* ThFe2 (Fd-3m, cubic), ferromagnetically ordered: WC magnetic moment per atom 0.9 μB per atom
* Co3Pt2Ni3 (Pm, monoclinic), uniaxial strain ε = +1.5% along [010]: PBEsol lattice parameter along the a axis 4.478 Å, unit-cell parameter b 2.620 Å, c-axis lattice parameter 8.292 Å, mass density 12.90 g/cc, average distance from each atom to its closest neighbor 2.464 Å, minimum first-shell coordination distance d_min of Co 2.415 Å
* CdGa2Te4 (I-4), on the lattice of CdIn2Te4: PBE lowest zone-center optical phonon frequency (negative if imaginary) 49.00 1/cm
* GeSi3O8 (C2), -1.5% uniaxial strain along [010], other dimensions held: rigid-ion Morse (force field) strain-induced change in total energy 0.440 meV atom⁻¹, uniaxial stress σ (positive in tension) -0.644 GPa
* CdSnHg2Se4 (Pmmm, orthorhombic), (001)-plane biaxial strain: -1.5%: PBEsol d_max from Se to its first coordination shell 2.901 Å, strain along the (001) plane normal 1.557 %
* Co2NiSi6 (P-3m1, trigonal), under 4 GPa pressure: r2SCAN lattice parameter along the a axis 3.734 Å, c-axis lattice parameter 9.198 Å, mass density 5.159 g/cc, average distance from each atom to its closest neighbor 2.269 Å, minimum first-shell coordination distance d_min of Si 2.251 Å, d_max from Si to its first coordination shell 2.646 Å
* FePt2Ni (P4/mmm, tetragonal): LDA (remark: not the ground state) magnetic moment per atom 1.1 μB per atom
* Cr2SeTe (P-3m1, trigonal): PET-OMat-S (machine-learned potential) volume per atom 21 Å³/atom